DFT results

RPA@PBEsol//r²SCAN+rVV10 gives aniline adsorbed on bare α-Al2O3(0001) (non-dissociative adsorption, θ = 0.73 nm⁻²) an adsorption energy (negative if bound) of -1.97 eV. vdW-DF2 predicts that CpH adsorbed on bare Rh(111) (non-dissociative adsorption, θ = 1.01 nm⁻²) (remark: the same calculation in r2SCAN+rVV10 missed its lab check) has an adsorption energy (negative if bound) of -1.04 eV.